DFT results

DFT-r2SCAN gives hydrogen-occupied oxygen vacancy (one H) in a-In-Ga-Zn-O, metal atomic ratio In:Ga:Zn = 4:2:3 (charge -1, with H bonded to Zn at 1.69 Å, Zn at 1.82 Å, and 2.54 Å from the nearest O) (remark: a learned potential made the glass; this method's wavenumbers just missed their lab check) a highest harmonic wavenumber of H of 1374 cm-1 and a Bader charge of H of -0.46 e.
DFT-r2SCAN gives hydrogen interstitial (H_i) in a-In-Ga-Zn-O with In:Ga:Zn = 2:1:1 (charge -1, with H bonded to In at 1.95 Å, In at 1.95 Å, and 2.73 Å from the nearest O) (remark: a learned potential made the glass; this method's wavenumbers just missed their lab check) a highest harmonic wavenumber of H of 1418 cm-1 and a Bader charge of H of -0.48 e.
DFT-r2SCAN predicts that interstitial H in amorphous In-Ga-Zn oxide (In:Ga:Zn = 10:1:1) (charge -1, with H bonded to Zn at 1.78 Å, In at 1.92 Å, and 2.50 Å from the nearest O) (remark: a learned potential made the glass; this method's wavenumbers just missed their lab check) has a highest harmonic wavenumber of H of 1257 cm-1 and a Bader charge of H of -0.45 e.
DFT-r2SCAN predicts that hydrogen interstitial (H_i) in a-In-Ga-Zn-O with In:Ga:Zn = 1:1:2 (charge -1, with H bonded to Ga at 1.64 Å, In at 2.21 Å, and 2.40 Å from the nearest O) (remark: a learned potential made the glass; this method's wavenumbers just missed their lab check) has a highest harmonic wavenumber of H of 1577 cm-1 and a Bader charge of H of -0.46 e.